First-principles data

[r²SCAN+rVV10] Cs2Se5 [P212121]: closest Se–Se contact distance = 2.33 angstrom, dNN(Cs–Se) = 3.52 angstrom
[r2SCAN] Zr₇Ni₃ [P6₃mc, hexagonal]: dNN(Zr–Ni) = 2.58 angstrom
[r²SCAN+rVV10] BaCaSb [P4/nmm, tetragonal]: dNN(Ca–Sb) = 3.29 angstrom, dNN(Ba–Sb) = 3.64 angstrom
[r2SCAN] HgVTeO6 [C2/c]: dNN(V–O) = 1.85 angstrom, dNN(Te–O) = 1.93 angstrom, dNN(Hg–O) = 2.05 angstrom